Calculated properties

HSE06 run on Ga vacancy near the interface of a HfO2 layer on a GaN(0001) substrate, GaN side of interface 2, the N-face (000-1) of GaN facing HfO2, 4.2 Å in, 4 N neighbours (remark: one site in one model; the defect moves or rebonds away from this site; includes a wider rearrangement of the stack; not converged with the cell's size; this method missed its lab check) finished: transition level above valence band of GaN (+4/+3) = 0.52 eV, transition level below conduction band of GaN (+4/+3) = 2.69 eV, transition level above valence band of amorphous HfO2 (+4/+3) = 1.16 eV, transition level below conduction band of amorphous HfO2 (+4/+3) = 4.39 eV
TASK run on an N dangling bond (backed by three Ga) with Se in place of the N near the interface of Si3N4 on the polar faces of GaN, 1.1 Å into the GaN from interface 2, the N face, (000-1), of GaN against Si3N4 (remark: one site in one model; the defect moves or rebonds away from this site; its depth differs with its charge; the same calculation in HSE06 missed its lab check) finished: transition level above valence band of GaN (+2/0) = 0.86 eV
HSE06 run on H interstitial defect near the Al2SiO5–GaN(0001) interface, 2.4 Å into the GaN from interface 2, the N face, (000-1), of GaN against Al2SiO5, bonded to 1 Ga + 1 N at charge +1, bonded to 2 Ga at charge -1 (remark: one site in one model; a metastable level; this method missed its lab check) finished: transition level above valence band of GaN (0/-1) = 1.87 eV, transition level below conduction band of GaN (0/-1) = 1.34 eV, transition level above valence band of amorphous Al2SiO5 (0/-1) = 2.82 eV, transition level below conduction band of amorphous Al2SiO5 (0/-1) = 2.89 eV
TASK run on near-interface V_N, SiO2 on the polar faces of GaN, 5.9 Å from the SiO2/N-face GaN(000-1) interface (interface 2), on the GaN side (remark: one site in one model; the same calculation in HSE06 missed its lab check) finished: transition level above valence band of GaN (+1/0) = 2.58 eV, transition level above valence band of GaN (0/-1) = 2.63 eV
r2SCAN run on Ga_Al near the Al2O3/GaN(0001) interface, 4.9 Å into amorphous Al2O3 from interface 2 (N face, (000-1), of GaN), site bonded to 5 O (remark: one site in one model; one charge is only metastable; includes a wider rearrangement of the stack; not converged with the cell's size; the same calculation in HSE06 missed its lab check) finished: transition level above valence band of GaN (0/-2) = 3.63 eV